First-principles data

We ran HSE06@PBE on an isolated sheet of ordered WS0.5Se1.5 and found that its calculated Eg^dir is 2.058 eV.
When tetragonal Au2Mn in I4/mmm, no. 139 (under biaxial strain of +0.8% in the (001) plane) is calculated with DFT-PBEsol, the calculated band gap Eg is 0.00 eV.
When tetragonal ordered InP0.75As0.25 in I-42m, no. 121 is calculated with DFT (LDA), the electron band mass is 0.03 m_0.
When monoclinic Ge2Si2Ta3W in Pm, no. 6 is calculated with SevenNet-0 (machine-learned potential) (remark: doubtful: it relaxed to a cell whose proportions differ from the given one's by over 8%; without LO-TO splitting), the highest phonon wavenumber at q = 0 (without LO–TO splitting) is 391 cm⁻¹.
When rhombohedral CNZr3 in R3c, no. 161 (under biaxial strain of +2.4% in the (0001) plane) is calculated with DFT (LDA), the volume per atom is 14.8 Å³ per atom.
When tetragonal Ca2F2Fe2OS2 in I4/mmm, no. 139 is calculated with rSCAN, the density of states within about 0.2 eV of the Fermi energy is 0.273 states/eV per atom, the spin polarization near the Fermi level is -51.03 % and the largest single-site spin moment (m_max) is 3.478 Bohr magnetons.
When Ag2CuSn in P21/m (-2.25% biaxial strain in the (010) plane, other dimensions held) is calculated with DFT-r2SCAN, the mean distance to the closest neighbouring atom is 2.718 angstrom, the minimum first-shell distance around Sn is 2.662 angstrom and the distance from Sn to its farthest first-shell neighbor is 3.224 angstrom.
When hexagonal Cs2Mn3N2Se in P6/mmm, no. 191 is calculated with DFT-PBE (remark: not the ground state), the formation energy from the elements is 0.09 eV/atom.
We ran DFT-PBEsol on Si-III and found that its calculated density is 2.594 g cm⁻³, its mean distance to the closest neighbouring atom is 2.345 angstrom, its lattice parameter a is 6.601 angstrom and its minimum nearest-neighbour distance for Si is 2.345 angstrom. As measured, it has a density of 2.559 g/cm³ (Si-III (gamma), cubic, metastable, after pressure release) and a = 6.62 Å (Si (III), bcc, metastable at atmospheric pressure, recovered after decompression).
When hexagonal MoP is calculated with DFT (LDA), the density of states within about 0.2 eV of the Fermi energy is 0.403 states/eV per atom and the mean Fermi velocity ⟨vF⟩ is 6.090 10⁵ m/s.
We ran PBE+D3(BJ) on tetragonal As2GaIn2P in I-4m2, no. 119 and found that its volume per atom is 25.6 Å³ per atom.
When Ga2PSb in P-4m2 (P-4m2 order with 50% unlike pairs) is calculated with DFT-r2SCAN, the calculated density is 4.995 g cm⁻³, the mean distance to the closest neighbouring atom is 2.477 angstrom, the lattice parameter a is 4.095 angstrom and the unit-cell parameter c is 23.17 angstrom.
When ScAlB2N4 in P3m1 is calculated with rev-vdW-DF2, the calculated density is 3.580 g cm⁻³, the mean distance to the closest neighbouring atom is 1.725 angstrom, the lattice parameter a is 2.843 angstrom, the unit-cell parameter c is 9.915 angstrom and the average Sc-site bond length (3 nearest neighbors) is 1.971 angstrom.
When hexagonal Se2Te2TiW in P-6m2, no. 187 is calculated with rev-vdW-DF2, the calculated density is 7.618 g cm⁻³, the mean distance to the closest neighbouring atom is 2.663 angstrom, the lattice parameter a is 3.447 angstrom, the unit-cell parameter c is 13.66 angstrom and the average Ti-site bond length (6 nearest neighbors) is 2.749 angstrom.
We ran PET-OMat-S (machine-learned potential) on orthorhombic AgCo3 in Pmmm, no. 47 and found that its volume per atom is 12.7 Å³ per atom.
We ran DFT-PBEsol on monoclinic Ba2LaO6Ta in C2/m, no. 12 (under biaxial strain of -1% in the (001) plane) (remark: doubtful) and found that its hole effective mass (harmonic mean over directions) is 1.357 m_0.